DFT results

LDA run on polar orthorhombic (Pca21) HfO2 with La on 6.25% of the cation sites and compensating vacancies on 1.56% of the O sites, (001) film at -1% biaxial strain, one quasi-random Hf30La2O63 cell, uniform polarization reversal with the polar and spacer layers swapping roles (remark: not checked against measurements) finished: switching barrier E_b = 67.3 meV per formula unit, energy difference between the reversed and initial states at fixed dopant positions = 36.4 meV per formula unit, spontaneous polarization P_s (half the switched charge along c) = 52.2 μC/cm2